Computed values

We ran r²SCAN on UNiAl in P-62m, no. 189 and found that its density is 10.20 g/cm³, its energy above competing phases is 77 meV/atom, its cohesive energy is 4.94 eV/atom and its states at Fermi level is 0.52 per eV per atom.
We ran r²SCAN+U on YFeWO6 in Pna21, no. 33 and found that its density is 6.75 g/cm³ and its energy above competing phases is -20 meV/atom.